First-principles data

At the r²SCAN+U level, Ni2FeSbO6 in R3 shows a density of 6.20 g/cm³ and an energy above competing phases of 21 meV/atom.